Computed values

According to rVV10, Zr2Sn3Se10 (C2/m) has an atomic volume of 26.9 Å³ per atom.